Calculated properties

According to r2SCAN, from the Fermi surface, PaNpCo2 (space group P2221) has a mean free-carrier plasma frequency ω_pl of 1.31 eV.
At the r2SCAN, from the Fermi surface level, Zr2HCl6 (space group Amm2) shows a mean free-carrier plasma frequency ω_pl of 1.97 eV.
At the r2SCAN+rVV10, from the Fermi surface level, Y3CI4 (space group P21/m) shows a mean free-carrier plasma frequency ω_pl of 1.65 eV.
At the r2SCAN+rVV10, from the Fermi surface level, La3NbSb5 (space group P63/mcm) shows a mean free-carrier plasma frequency ω_pl of 2.76 eV.
According to r2SCAN, from the Fermi surface, Mn3GaB (space group Pm-3m) has a mean free-carrier plasma frequency ω_pl of 4.64 eV.
At the r2SCAN, from the Fermi surface level, TaMoB4 (space group P6/mmm) shows a mean free-carrier plasma frequency ω_pl of 7.05 eV.
According to r2SCAN+rVV10, from the Fermi surface, Pd3Pb2Te2 (space group Pmmn) has a mean free-carrier plasma frequency ω_pl of 3.12 eV.
At the r2SCAN, from the Fermi surface level, LaOs2Si2 (space group I4/mmm) shows a mean free-carrier plasma frequency ω_pl of 4.23 eV.
According to r2SCAN+rVV10, from the Fermi surface, Y2Ga2I (space group P63/mmc) has a mean free-carrier plasma frequency ω_pl of 3.02 eV.
According to PBE, from the Fermi surface, TiVGa (space group Cmcm) has a mean free-carrier plasma frequency ω_pl of 2.55 eV.
At the r2SCAN+rVV10, from the Fermi surface level, LaCuSb2 (space group P4/nmm) shows a mean free-carrier plasma frequency ω_pl of 4.85 eV.
According to r2SCAN, from the Fermi surface, CaSiH (space group Cmcm) has a mean free-carrier plasma frequency ω_pl of 4.22 eV.
At the r2SCAN+rVV10, from the Fermi surface level, Zn2Sn4As5 (space group P-3m1) shows a mean free-carrier plasma frequency ω_pl of 5.13 eV.
At the r2SCAN, from the Fermi surface level, KCu4P2 (space group R-3m) shows a mean free-carrier plasma frequency ω_pl of 4.06 eV.
At the r2SCAN+rVV10, from the Fermi surface level, Hf2SnTe2 (space group R-3m) shows a mean free-carrier plasma frequency ω_pl of 3.51 eV.
According to r2SCAN, from the Fermi surface, CrB-type YGe (space group Cmcm) has a mean free-carrier plasma frequency ω_pl of 3.90 eV.
At the r2SCAN, from the Fermi surface level, TaNbS (space group P4/nmm) shows a mean free-carrier plasma frequency ω_pl of 3.24 eV.
At the r2SCAN, from the Fermi surface level, Li2NiSn2 (space group I4/mmm) shows a mean free-carrier plasma frequency ω_pl of 4.77 eV.
At the r2SCAN+rVV10, from the Fermi surface level, Au3Zn (space group Cmce) shows a mean free-carrier plasma frequency ω_pl of 4.79 eV.
At the r2SCAN, from the Fermi surface level, Li2AgAl (space group Fm-3m) shows a mean free-carrier plasma frequency ω_pl of 8.09 eV.
According to r2SCAN+rVV10, from the Fermi surface, K3Pd4Bi4 (space group Pm) has a mean free-carrier plasma frequency ω_pl of 2.17 eV.
At the r2SCAN+rVV10, from the Fermi surface level, Pr2Pt8B (space group P-6m2) shows a mean free-carrier plasma frequency ω_pl of 3.41 eV.
According to r2SCAN, from the Fermi surface, FeOsIr4 (space group P4/mmm) has a mean free-carrier plasma frequency ω_pl of 5.71 eV.
At the r2SCAN, from the Fermi surface level, Ni4P11 (space group Cm) shows a mean free-carrier plasma frequency ω_pl of 2.17 eV.
At the r2SCAN+rVV10, from the Fermi surface level, CoPdTe4 (space group C2/m) shows a mean free-carrier plasma frequency ω_pl of 4.14 eV.
According to r2SCAN, from the Fermi surface, NaSrNi2N2 (space group P4/mmm) has a mean free-carrier plasma frequency ω_pl of 4.90 eV.
At the r2SCAN, from the Fermi surface level, HfTaB2P (space group P3m1) shows a mean free-carrier plasma frequency ω_pl of 2.23 eV.
At the r2SCAN, from the Fermi surface level, CaCuO2 (space group P4/mmm) shows a mean free-carrier plasma frequency ω_pl of 4.33 eV.
At the r2SCAN+rVV10, from the Fermi surface level, In2BN (space group Pma2) shows a mean free-carrier plasma frequency ω_pl of 6.18 eV.
At the r2SCAN, from the Fermi surface level, W2ReFe2 (space group R-3m) shows a mean free-carrier plasma frequency ω_pl of 4.28 eV.
At the r2SCAN+rVV10, from the Fermi surface level, KCo2As2 (space group I4/mmm) shows a mean free-carrier plasma frequency ω_pl of 3.18 eV.
At the r2SCAN+rVV10, from the Fermi surface level, CaIn5N2 (space group R-3m) shows a mean free-carrier plasma frequency ω_pl of 4.36 eV.